Calculated properties

| Compound | Case | Method | Remark | Result |
|---|---|---|---|---|
| a free-standing (-111) film of 6 cation layers cut from monoclinic (P21/c) Hf0.5Zr0.5O2 | Hf and Zr in alternate planes, with 2 H2O taken up on each face, doped with 1 La for Hf and 1 interstitial H per 44 Å² cell, dopants in the second cation layer at the face with the higher vacuum level before doping | r²SCAN+rVV10 | not checked against measurements; sensitive to the arrangement of H | mean change on doping in the bond vectors of cation layer 1 (counted from the face with the higher vacuum level before doping) 0.09 Å; mean change on doping in the bond vectors of cation layer 2 (counted from the face with the higher vacuum level before doping) 0.22 Å; mean change on doping in the bond vectors of cation layer 3 (counted from the face with the higher vacuum level before doping) 0.09 Å; mean change on doping in the bond vectors of cation layer 4 (counted from the face with the higher vacuum level before doping) 0.02 Å; mean change on doping in the bond vectors of cation layer 5 (counted from the face with the higher vacuum level before doping) 0.01 Å; mean change on doping in the bond vectors of cation layer 6 (counted from the face with the higher vacuum level before doping) 0.01 Å |
| clean C54-TiSi2(001) | N atom (in C6H18N3Ti; bonded to 2 C and Ti, and to Ti of the surface; one of 2 alike) of reacted TiCp(NMe2)3 (split into C6H18N3Ti (on Si and Ti) and C5H5 (on Ti)), adsorbate coverage of 0.64 per nm² | r²SCAN ΔSCF on r²SCAN+rVV10 geometries | its lab check passed, but had no case like this; the thin slab distorts; the surface is metastable, as it has a lower form; other products may be lower | core-level N 1s binding energy (from the Fermi level, calibrated to one measured line) 398.35 eV |
| AlH2(Me-amd) adsorbed on Ni(111) | Me-amd: N,N'-dimethylacetamidinate | r²SCAN+rVV10//rev-vdW-DF2 | the same calculation in rev-vdW-DF2 missed its lab check on binding energies; some starts fell apart, so it may be short-lived | harmonic free energy of adsorption at 10 Pa (400 °C) -0.28 eV |
| α-cristobalite SiO2(101) with 4.9 single silanols per nm² | etch step (*O)SiF3 + HF(g) + HF(g) → *OH + HF(g) + SiF4(g) (HF breaking the last Si-O back bond, with a second HF as the proton's relay; once the site has reacted with 2 HF), 1.63 nm² cell | RPBE//r²SCAN+rVV10 | r2SCAN+rVV10 missed its lab check on barriers; a higher saddle may lie on the way; the saddle covers only a later part of the step; the saddle covers only part of the step | reverse barrier (from the adsorbed products) 1.96 eV |
| reaction IrCp(CO)2* → Ir(cyclo[CCHCHCHCH])(CO)2* + H* on Ir(111) precovered with 7.4 O per nm² | cell cross-section 1.61 nm^2 | rev-vdW-DF2 | this method missed its lab check on clean surfaces' barriers; the barrier may be far too high, as the path may not begin at the reactant's lowest pose | activation barrier from the adsorbed reactant 1.58 eV; energy of the transition state relative to the gas-phase reactant -0.75 eV |
| decomposition of adsorbed CCC into adsorbed C2 and adsorbed C on Al/Cu-terminated θ-CuAl2(101) | - | rev-vdW-DF2 | not checked against measurements; the surface itself rearranges | reaction energy (each species adsorbed separately) 0.56 eV |
| non-crystalline In–Ga–Zn oxide with [In]:[Ga]:[Zn] = 2:3:1 | In atom (bonded to 6 O; 3.62 Å from the defect) at interstitial H (charge -1; as H on metal; nearest metals Ga at 1.7 Å, Zn at 1.7 Å, Ga at 2.5 Å, In at 3.5 Å and In at 3.6 Å) | r2SCAN | such values missed their lab check, which had only other elements; a learned potential made the glass; usually not the lowest form at this charge; includes a lasting rearrangement of the glass; the sign means little, as η is near 1 | quadrupole coupling C_Q of ¹¹⁵In 186 MHz; field-gradient asymmetry η 1 |
| monoclinic P21/c Hf0.5Zr0.5O2 doped with 12.5% Ti on the cation sites | epitaxial constraint: polar phase (111), biaxial strain -2%, orientation of lowest energy for this phase, 1 SQS, Hf14Zr14Ti4O64 | HSE06 on r²SCAN+rVV10 geometries | not checked against measurements; the monoclinic phase is strongly distorted | energy relative to the polar Pca21 film -41.8 meV per formula unit |